Calculated properties

When the reaction 2 Ni(acac)2(g) + 7/2 [Al(N(CH3)2)3]2(g) + 13/2 H2(g) → Ni2Al3(s) + 4 Al(N(CH3)2)2(acac)(g) + 13 HN(CH3)2(g) (acac: acetylacetonate) is calculated with ωB97M(2) with measured sublimation enthalpies and rev-vdW-DF2's formation energy of the solid (remark: the same calculation in ωB97M-V missed its lab check), the ΔH_298K for the reaction is 0.62 eV.
We ran rev-vdW-DF2 on r2SCAN+rVV10 geometries on the reaction Si-Si + H2S → Si-SH + H-Si of one molecule with one Si-Si bond in hydrogenated amorphous silicon, with 10% H (modelled as H12Si108) (at one 2.41 Å bond picked as typical, with the attacked Si bonded to 4 Si, and the leaving Si to 4 Si at angles of 90°, 107° and 118° to the bond) (remark: the same calculation in r2SCAN+rVV10 missed its lab check on reaction energies; a learned potential made the glass; some cells of the glass have a lower form) and found that its energy of reaction from the separated gas molecule and glass, negative when energetically favored is -0.35 eV.
We ran rev-vdW-DF2 on CHCCHCHCO on Ir(100) (remark: this method missed its lab check) and found that its E_form (ref. CH₄(g), H₂O(g), H₂(g)) is 4.09 eV.
When rock salt-type ZnO:Li,Al (16.7% Li, 16.7% Al, relative to all cations) (stress-free, one quasi-random Zn32Li8Al8O48 cell) is calculated with DFT-PBEsol (remark: the same calculation in r2SCAN+rVV10 missed its lab check), the E − Ewz is 70.2 meV per formula unit.
When Pt(CH₃)₂ + H₂S → PtH(CH₃)₂(SH) (gas phase, oxidative addition) is calculated with ωB97M-V//ωB97X-D3(BJ) (remark: this method missed its lab check on transition metals' reaction enthalpies; a species has a lower, rearranged form; the path may end in a higher isomer of the product), the enthalpy change of the reaction at 298 K is -61.6 kJ mol⁻¹, the Gibbs free energy of reaction at 100 °C and 1 bar is -8.0 kJ mol⁻¹, the Gibbs free energy of reaction at 200 °C and 1 bar is 6.5 kJ mol⁻¹, the Gibbs free energy of reaction at 300 °C and 1 bar is 20.9 kJ mol⁻¹ and the Gibbs free energy of reaction at 400 °C and 1 bar is 35.0 kJ mol⁻¹.
When P on Se's site beside P on Se's site in the same plane in free-standing monolayer 2H-WSe2 is calculated with rev-vdW-DF2 (remark: such values missed their lab check), the charge-state transition level (0/-1) referenced to the VBM is 0.43 eV, the charge-state transition level (0/-1) under the CBM is 1.17 eV, the vacuum-aligned ε(0/-1) is -4.88 eV, the charge-state transition level (-1/-2) referenced to the VBM is 1.35 eV, the charge-state transition level (-1/-2) under the CBM is 0.25 eV and the vacuum-aligned ε(-1/-2) is -3.96 eV.
We ran PBEsol ΔSCF on r2SCAN+rVV10 geometries on a surface Ga atom (bonded to H and 3 O; 0.1 Å above the adsorbate-free surface's top heavy atom) beside reacted Si2H6 (split into H5Si2 (on O) and H (on Ga)) on clean (010) surface of β-Ga₂O₃ (coverage 0.73 per nm²) (remark: its lab check passed, but had no case like this; the surface is metastable, as it has a lower form; its calibration, in a metal, may not carry over; other products may be lower) and found that its EB(Ga 2p3/2) (adsorbate-free surface E_vac = 0, calibrated to one experimental line) is 1123.06 eV.
We ran G0W0@ωB97X-D3(BJ)//ωB97X-D3(BJ) on gaseous Ru(MeCp)(dmpd) (name: (2,4-dimethylpentadienyl)(methylcyclopentadienyl)ruthenium) (remark: not checked against measurements) and found that its EB of occupied level 25 (numbered from the HOMO, degenerate levels grouped) is 22.3 eV, its EB of occupied level 26 (numbered from the HOMO, degenerate levels grouped) is 22.3 eV, its EB of occupied level 27 (numbered from the HOMO, degenerate levels grouped) is 23.8 eV, its EB of occupied level 28 (numbered from the HOMO, degenerate levels grouped) is 24.4 eV, its EB of occupied level 29 (numbered from the HOMO, degenerate levels grouped) is 25.7 eV and its EB of occupied level 30 (numbered from the HOMO, degenerate levels grouped) is 26.8 eV.
We ran r2SCAN+rVV10//rev-vdW-DF2 on the reaction Me-amd* → CH3NC(CH3)NCH2* + H* on Ni/Si-terminated NiSi(010) (axes b < a < c) (Me-amd: N,N'-dimethylacetamidinate) (remark: the same calculation in rev-vdW-DF2 missed its lab check; the barrier may be too low, as DFT didn't follow the whole path) and found that its activation energy from the adsorbed reactant is 1.19 eV.
When diffusion of the interstitial H along the coincidence interface of Si-terminated CoSi2(111) with Ru(0001) (matched at 7:13 surface cells, rotated by 5.2°, Ru strained by 2% and 2%) is calculated with DFT-r2SCAN (remark: this method missed its lab check; an idealized interface), the ΔEm ([-101]) is 0.44 eV, the ΔEm ([1-21]) is 0.44 eV, the lowest activation energy for migration along the boundary minus that in the bulk is 0.24 eV and the migration barrier in the easiest direction minus the bulk's, plus the segregation energy is -0.56 eV.
We ran r2SCAN+rVV10 on Ga adatom on a freestanding 2H-MoS₂ monolayer (remark: depends on the cell's size; a carrier spreads over the cell; such values missed their lab check) and found that its charge-state transition level (+1/0) referenced to the VBM is 1.34 eV, its charge-state transition level (+1/0) under the CBM is 0.42 eV and its vacuum-aligned ε(+1/0) is -4.82 eV.
When Pd at the Ga position (Pd_{Ga}) in zinc-blende gallium arsenide (F-43m, No. 216) (net spin 3 μB at charge 0 and 2 μB at charge -1) is calculated with HSE06 + one-dimensional multiphonon theory (remark: the spin is unsure; from an extrapolated curve; other routes probably dominate; such values missed their lab check badly, and real capture can be far faster), the direct multiphonon hole capture cross-section at room temperature, charge state -1 is 6.2e-17 cm², the direct multiphonon hole capture cross-section at 150 K, charge state -1 is 1.3e-18 cm², the direct multiphonon hole capture cross-section at 450 K, charge state -1 is 4.3e-16 cm², the direct multiphonon rate coefficient for hole capture at room temperature into the defect with initial charge q = -1 is 9.5e-10 cm³/s and the local Arrhenius activation energy of the cross-section for capturing a hole at charge -1, near 300 K is 0.14 eV.